DFT results

Calculations on a carbon–nitrogen defect pair (C(O)–N(O)) in monoclinic ZrO2 (P21/c, No. 14) (charge 0, spin 1/2, on the O site with 4 Zr at a mean 2.21 Å and the O site with 3 Zr at a mean 2.09 Å, about C1 symmetry, nucleus: Zr with 5 O at 2.03 to 2.46 Å, 1 C at 2.13 Å and 1 N at 2.15 Å, 2.15 Å from the atom with the most spin) with HSE (remark: this charge is never the stable one; the isotropic part is numerically unsure by about 3 MHz; the isotropic part lacks core polarization) yield a principal ⁹¹Zr hyperfine value (smallest in size) of 8.95 MHz, a principal ⁹¹Zr hyperfine value (middle in size) of 10.3 MHz and a principal ⁹¹Zr hyperfine value (largest in size) of 11.4 MHz.